Compound  Symmetry  Case  Functional  Result
Pb$_{2}$Si$_{4}$C$_{3}$Ge$_{3}$  P3m1, No. 156  -  rSCAN  density of states within about 0.4 eV of the Fermi energy 0.185 states/eV per atom
W$_{2}$Ti$_{2}$S$_{3}$Se$_{5}$  P3m1, No. 156  -  DFT-LDA  density of states within about 0.4 eV of the Fermi energy 0.294 states/eV per atom
GaAlBP3  P63mc  -  optB88-vdW  density of states within about 0.4 eV of the Fermi energy 0.343 states/eV per atom
RuIr$_{2}$NbO$_{8}$  Cmm2, No. 35  +1% biaxial strain parallel to (001), zero out-of-plane strain  DFT (PBEsol)  density of states within about 0.4 eV of the Fermi energy 0.444 states/eV per atom; elastic strain energy 3.385 meV per atom; average in-plane stress (tensile positive) 5.377 GPa
Ti$_{4}$CoNi$_{3}$Si$_{4}$  Pm, No. 6  -  WC  density of states within about 0.4 eV of the Fermi energy 0.640 states/eV per atom
NbRuN$_{2}$  P$\bar{6}$, No. 174  -  DFT-LDA  density of states within about 0.4 eV of the Fermi energy 0.638 states/eV per atom
Zr$_{2}$CO  R$\bar{3}$m, No. 166  -  r2SCAN meta-GGA  density of states within about 0.4 eV of the Fermi energy 0.300 states/eV per atom
ZrTa$_{2}$N$_{3}$  C2/m, No. 12  +0.75% uniaxial strain parallel to [001]  DFT (PBE)  density of states within about 0.4 eV of the Fermi energy 0.393 states/eV per atom; elastic strain energy 0.660 meV per atom; uniaxial normal stress (compression negative) 2.550 GPa